DFT results

| Crystal | Case | Method | Remark | Ionisation energy minus that of the adsorbate-free film (taken from the bulk valence band edge, mean of both sides) [eV] |
|---|---|---|---|---|
| unsupported 8-cation-layer HfO2 (101) slab cleaved from the centrosymmetric orthorhombic Pbcn phase | indexing cell 4.9 Å × 5.7 Å × 5.2 Å, H2O uptake of 2 per 41 Å² per side | r²SCAN+rVV10 | not checked against measurements; the bare film is only metastable; sensitive to the arrangement of H | -0.10 |
| a free-standing (011) film of 8 cation layers cut from polar orthorhombic (Pca21) ZrO2 | polar axis c, with 2 H2O taken up on each face per 38 Å² cell | one-shot HSE06 on r²SCAN+rVV10 orbitals and geometries | not checked against measurements; the bare film is only metastable; it may have no barrier to the lower form; sensitive to the arrangement of H; only metastable | -0.30 |
| freestanding Hf0.5Zr0.5O2 membrane with (101) faces and 4 cation layers, derived from the polar oIII polymorph (Pca2_1) | c-axis polarization, alternating hafnium and zirconium planes, uptake of 1 OH⁻ per 37 Å² on the positive face and as many H⁺ on the negative face | one-shot HSE06 on r²SCAN+rVV10 orbitals and geometries | not checked against measurements; the bare film is only metastable; sensitive to the arrangement of H | 0.08 |
| a free-standing (110) film of 4 cation layers cut from rutile (P42/mnm) GeO2 | 2×1 cell, with 4 HF taken up on each face per 36 Å² cell | one-shot HSE06 on r²SCAN+rVV10 orbitals and geometries | not checked against measurements; some molecules are loosely bound and turn easily; sensitive to the arrangement of H | -0.05 |
| 4-cation-layer (10-10) free-standing slab of La2O3 in the hexagonal P-3m1 phase | indexing cell 3.9 × 3.9 × 6.1 Å, surface cell 2×1, HF coverage per face: 2 per 48 Å² | r²SCAN+rVV10 | not checked against measurements; the bare film is only metastable; sensitive to the arrangement of H | 0.44 |
| free-standing rs-AlN(100) (bulk space group Fm-3m, thickness of 8 cation layers) | 3 adsorbed H2O per face in a 2×2 cell (32 Å²) | one-shot HSE06 on r²SCAN+rVV10 orbitals and geometries | not checked against measurements; it may have no barrier to the lower form; sensitive to the arrangement of H; only metastable | 0.27 |